DFT results

1. zinc-blende GaAs (F-43m), interstitial Ti, charge +1, 3 unpaired electrons, no free-carrier scattering, 1e20 defects/cm³: r2SCAN + T-matrix and Boltzmann transport (remark: this method missed its lab check on dopants that give free carriers; the defect's scattering is probably a little low; leaves out scattering by the defect's spin or reorientation) lattice thermal conductivity κ_L at 300 K with the defect modeled as a massless force-constant perturbation 28.9 W m-1 K-1
2. hydroxylated (0001) slab of hexagonal La2O3 (OH coverage: 10.0 nm⁻²), Ti atom (in C4H13N2OTi; bonded to O and 2 N, and to 2 O of the surface) of the adsorbed product of the step O-Ti(NMe2)3* + H2O → O-Ti(NMe2)2(OH)* + HNMe2 (earlier: Ti(NMe2)4 binds at O-H and loses NMe2 as HNMe2), at a coverage of 0.83/nm²: r2SCAN ΔSCF on r2SCAN+rVV10 geometries (remark: its lab check passed, but had no case like this; one of several forms of this termination; the surface is metastable, as it has a lower form; its calibration, in a metal, may not carry over; the product may have lower forms; a little less sure, as it converged slowly; less sure for a transition metal in a compound) Ti 2p3/2 BE (vs. E_vac of the adsorbate-free surface, one-point calibration to experiment) 459.90 eV